Computed values

1. CsRbHCl (R3m, rhombohedral): HSE06 hybrid DFT unit-cell edge length a 4.627 angstrom, c-axis length 22.91 angstrom, theoretical density 2.989 g/cm³, average nearest-neighbor distance 3.211 angstrom, minimum distance from Rb to its nearest neighbors 3.151 angstrom, maximum first-shell Rb–neighbour separation r_max 3.303 angstrom